DFT results

| formula | symmetry | method | minimum distance from Zr to its nearest neighbors [angstrom] | maximum first-shell Zr–neighbour separation r_max [angstrom] |
|---|---|---|---|---|
| monoclinic Ba₂YZrO₆ | C2/m | r2SCAN | 2.098 | 2.101 |